First-principles data

Compound; System; Functional; Remark; Arrhenius activation energy for reaction from the adsorbed state (250 °C) [eV]; Base-10 logarithm of the unimolecular rate constant from the adsorbed state in s⁻¹ at 250 °C
NH2/NH3-terminated AlN(0001), with NH2 on 3/4 and NH3 on 1/4 of the topmost Al atoms; reaction N-H* + MoOF4 → N-MoOF3* + HF, 10 Pa gas pressure, 1.00 nm² cell; transition-state theory on HSE06-D3(BJ)//r²SCAN+rVV10; "r2SCAN+rVV10 missed its lab check on sticking probabilities; an unconfirmed saddle; includes a surface proton's move; other bonds change too; the polar slab has an unscreened field; the saddle may be that of another motion; with estimated vibrations"; 0.69; 7.9